Within PBE0-D3(BJ), the gas-phase reaction WOF4(AsH3) → WOF4 + AsH3 (remark: this method missed its lab check) is found to have a DH_298 (bond dissociation enthalpy) of 33.8 kJ/mol and a ΔS of reaction at T = 298 K and p = 1 bar of 117 J/(mol K).
Within ωB97M-V//PBE0-D3(BJ), the gas-phase reaction MoCl5(AsH3) → MoCl5 + AsH3 (remark: this method missed its lab check) is found to have a DH_298 (bond dissociation enthalpy) of 41.8 kJ/mol, a Gibbs free energy of reaction at 298 K and 1 bar of 4 kJ/mol, a Gibbs free energy of reaction at 500 K and 1 bar of -23 kJ/mol and a Gibbs free energy of reaction at 700 K and 1 bar of -50 kJ/mol.
Within ωB97M(2)//PBE0-D3(BJ), the gas-phase reaction SnF4(OMe2) → SnF4 + Me2O (remark: not checked against measurements) is found to have a DH_298 (bond dissociation enthalpy) of 87.8 kJ/mol.
Within ωB97M-V//PBE0-D3(BJ), the gas-phase reaction Ga(acnac)3 → Ga(acnac)2 + acnac (acnac: 4-methylamino-3-penten-2-onato) (remark: not checked against measurements; the program warned about an electronic state) is found to have a DH_298 (bond dissociation enthalpy) of 403.7 kJ/mol, a Gibbs free energy of reaction at 298 K and 1 bar of 330 kJ/mol, a Gibbs free energy of reaction at 500 K and 1 bar of 280 kJ/mol and a Gibbs free energy of reaction at 700 K and 1 bar of 232 kJ/mol.
the gas-phase reaction NFCl2 → NFCl + Cl was studied in CCSD(T)//PBE0-D3(BJ) (remark: not checked against measurements), where its DH_298 (bond dissociation enthalpy) equals 147.2 kJ/mol.
Within r²SCAN-D4//PBE0-D3(BJ), the gas-phase reaction HfF2(OH)2 → HfF(OH)2 + F (remark: not checked against measurements) is found to have a DH_298 (bond dissociation enthalpy) of 660.8 kJ/mol.
Within PBE0-D3(BJ), the gas-phase reaction PtBr → Pt + Br (remark: not checked against measurements; spin-orbit coupling is treated only roughly; a ground state's spin is unsure) is found to have a DH_298 (bond dissociation enthalpy) of 259.6 kJ/mol and a ΔS of reaction at T = 298 K and p = 1 bar of 98 J/(mol K).
Within r²SCAN-D4//PBE0-D3(BJ), the gas-phase reaction AlEt2 → AlEt + Et (remark: not checked against measurements) is found to have a DH_298 (bond dissociation enthalpy) of 175.0 kJ/mol.
the gas-phase reaction HfMe3 → HfMe2 + Me was studied in r²SCAN-D4//PBE0-D3(BJ) (remark: not checked against measurements), where its DH_298 (bond dissociation enthalpy) equals 304.3 kJ/mol.
Within PBE0-D3(BJ), the gas-phase reaction Ir(allyl)(chd) → Ir(allyl) + chd (chd: 1,3-cyclohexadiene) (remark: not checked against measurements) is found to have a DH_298 (bond dissociation enthalpy) of 325.5 kJ/mol and a ΔS of reaction at T = 298 K and p = 1 bar of 187 J/(mol K).
Within ωB97M(2)//PBE0-D3(BJ), the gas-phase reaction InCl2(OAc) → InCl2 + OAc (remark: not checked against measurements) is found to have a DH_298 (bond dissociation enthalpy) of 403.5 kJ/mol.
Within ωB97M(2)//PBE0-D3(BJ), the gas-phase reaction Sn(triaz)2 → Sn(triaz) + triaz (triaz: 1,3-diisopropyltriazenido) (remark: not checked against measurements) is found to have a DH_298 (bond dissociation enthalpy) of 301.8 kJ/mol.
Within PBE0-D3(BJ), the gas-phase reaction Hf(OMe)4(PMe3) → Hf(OMe)4 + PMe3 (remark: not checked against measurements) is found to have a DH_298 (bond dissociation enthalpy) of 51.1 kJ/mol and a ΔS of reaction at T = 298 K and p = 1 bar of 143 J/(mol K).
the gas-phase reaction Y(SH)3 → Y(SH)2 + SH was studied in r²SCAN-D4//PBE0-D3(BJ) (remark: not checked against measurements), where its DH_298 (bond dissociation enthalpy) equals 398.2 kJ/mol.
Within ωB97M-V//PBE0-D3(BJ), the gas-phase reaction ZnH(CF3) → ZnH + CF3 (remark: this method missed its lab check) is found to have a DH_298 (bond dissociation enthalpy) of 313.6 kJ/mol, a Gibbs free energy of reaction at 298 K and 1 bar of 268 kJ/mol, a Gibbs free energy of reaction at 500 K and 1 bar of 236 kJ/mol and a Gibbs free energy of reaction at 700 K and 1 bar of 206 kJ/mol.
the gas-phase reaction InMe2(dmae) → InMe2 + dmae (dmae: 2-dimethylaminoethoxo) was studied in PBE0-D3(BJ) (remark: not checked against measurements), where its DH_298 (bond dissociation enthalpy) equals 365.5 kJ/mol and its ΔS of reaction at T = 298 K and p = 1 bar equals 208 J/(mol K).
the gas-phase reaction AlEt3(NHMe2) → AlEt3 + HNMe2 was studied in CCSD(T)//PBE0-D3(BJ), where its DH_298 (bond dissociation enthalpy) equals 121.7 kJ/mol.
Within r²SCAN-D4//PBE0-D3(BJ), the gas-phase reaction SnHMe3 → SnHMe2 + Me is found to have a DH_298 (bond dissociation enthalpy) of 265.4 kJ/mol.
the gas-phase reaction Ir(C5Me5)(C2H4)2 → Ir(C2H4)2 + C5Me5 was studied in CCSD(T)//PBE0-D3(BJ) (remark: not checked against measurements), where its DH_298 (bond dissociation enthalpy) equals 382.1 kJ/mol.
Within CCSD(T)//PBE0-D3(BJ), the gas-phase reaction TeH(iPr) → TeH + iPr (remark: spin-orbit coupling is treated only roughly) is found to have a DH_298 (bond dissociation enthalpy) of 210.3 kJ/mol.
the gas-phase reaction ZnCl(OPh) → ZnCl + OPh was studied in ωB97M-V//PBE0-D3(BJ) (remark: not checked against measurements), where its DH_298 (bond dissociation enthalpy) equals 282.6 kJ/mol, its Gibbs free energy of reaction at 298 K and 1 bar equals 235 kJ/mol, its Gibbs free energy of reaction at 500 K and 1 bar equals 201 kJ/mol and its Gibbs free energy of reaction at 700 K and 1 bar equals 166 kJ/mol.
Within r²SCAN-D4//PBE0-D3(BJ), the gas-phase reaction MoCpMe(CO)3 → MoCpMe(CO)2 + CO (remark: this method missed its lab check) is found to have a DH_298 (bond dissociation enthalpy) of 177.7 kJ/mol.
the gas-phase reaction Fe(CO)4(PMe3) → Fe(CO)3(PMe3) + CO was studied in CCSD(T)//PBE0-D3(BJ) (remark: a ground state's spin is unsure; the program warned about an electronic state), where its DH_298 (bond dissociation enthalpy) equals 196.5 kJ/mol.
Within ωB97M-V//PBE0-D3(BJ), the gas-phase reaction NiCl2(SMe2) → NiCl2 + Me2S (remark: this method missed its lab check) is found to have a DH_298 (bond dissociation enthalpy) of 105.1 kJ/mol, a Gibbs free energy of reaction at 298 K and 1 bar of 66 kJ/mol, a Gibbs free energy of reaction at 500 K and 1 bar of 38 kJ/mol and a Gibbs free energy of reaction at 700 K and 1 bar of 11 kJ/mol.
Within r²SCAN-D4//PBE0-D3(BJ), the gas-phase reaction BMe(NMe2)2 → B(NMe2)2 + Me (remark: not checked against measurements) is found to have a DH_298 (bond dissociation enthalpy) of 384.4 kJ/mol.
Within ωB97M-V//PBE0-D3(BJ), the gas-phase reaction TaBr → Ta + Br (remark: spin-orbit coupling is treated only roughly; a ground state's spin is unsure) is found to have a DH_298 (bond dissociation enthalpy) of 321.8 kJ/mol, a Gibbs free energy of reaction at 298 K and 1 bar of 294 kJ/mol, a Gibbs free energy of reaction at 500 K and 1 bar of 275 kJ/mol and a Gibbs free energy of reaction at 700 K and 1 bar of 256 kJ/mol.
the gas-phase reaction TaOF3 → TaOF2 + F was studied in r²SCAN-D4//PBE0-D3(BJ), where its DH_298 (bond dissociation enthalpy) equals 632.0 kJ/mol.
the gas-phase reaction InH3(PH3) → InH3 + PH3 was studied in ωB97M(2)//PBE0-D3(BJ) (remark: this method missed its lab check), where its DH_298 (bond dissociation enthalpy) equals 41.1 kJ/mol.
the gas-phase reaction Pd(MeCp)(allyl) → Pd(allyl) + MeCp was studied in PBE0-D3(BJ) (remark: not checked against measurements), where its DH_298 (bond dissociation enthalpy) equals 297.0 kJ/mol and its ΔS of reaction at T = 298 K and p = 1 bar equals 208 J/(mol K).
the gas-phase reaction GeCl3(Me-amd) → GeCl3 + Me-amd (Me-amd: N,N'-dimethylacetamidinato) was studied in PBE0-D3(BJ) (remark: not checked against measurements), where its DH_298 (bond dissociation enthalpy) equals 310.2 kJ/mol and its ΔS of reaction at T = 298 K and p = 1 bar equals 195 J/(mol K).
the gas-phase reaction Ti(OMe)3(OSiMe3) → Ti(OMe)3 + OSiMe3 was studied in ωB97M-V//PBE0-D3(BJ) in PySCF (remark: not checked against measurements; unsure, as CCSD(T) disagrees), where its DH_298 (bond dissociation enthalpy) equals 447.7 kJ/mol.
Within r²SCAN-D4//PBE0-D3(BJ), the gas-phase reaction Zn(NH2)(NMe2) → Zn(NMe2) + NH2 (remark: not checked against measurements) is found to have a DH_298 (bond dissociation enthalpy) of 333.1 kJ/mol.